| Formula | Case | Functional | Remark | Maximum potential energy along the trajectory relative to the perfect crystal [eV] |
|---|---|---|---|---|
| MoS₂ | Mo recoil, 2H, bonded to 6 S, 150-atom periodic cell, 0 K, lattice optimised with r2SCAN+rVV10, four-index PKA direction [1 -0.71 -0.29 -0.73], 24° from the closest bond, path 1.0 Å from the S atom lying 2.2 Å ahead, ER = 20.6 eV (single run) | DFT (r2SCAN) | not checked against measurements | 16.83 |